DFT results

Task: estimate the PBEsol result for Al3As2Sb (P3m1).
Answer: heat of formation -0.29 eV per atom